1. BaLa8 (I4/mmm): r²SCAN+rVV10 heat of formation 0.06 eV atom⁻¹
2. garnet-type Ca3Zn3Te2O12: r2SCAN meta-GGA elastic shear modulus 62 GPa, Young's modulus E 159 GPa
3. Zr2O(100) (I41/amd): r2SCAN meta-GGA surface formation energy 1.52 J/m^2
4. ReIr7(110) (Fm-3m): r2SCAN meta-GGA surface formation energy 3.08 J/m^2
5. KGaBr4 (R3c), (11-20) surface: r²SCAN+rVV10 electron affinity χ from a semilocal functional 3.34 eV, E_vac − E_VBM (semilocal DFT) 7.51 eV
6. TiAuAl(10-12) (P63/mmc): r2SCAN meta-GGA E_vac − EF 4.24 eV
7. scandium tantalate (I41md): r²SCAN for the defects, against the other code's G0W0 band edges p-type doping limit above the G0W0 VBM 2.19 eV, n-type doping limit below the G0W0 CBM 0.56 eV
8. KCu2AsS4 (P3121): HSE06 hybrid DFT magnetization M 0.00 Bohr magnetons per atom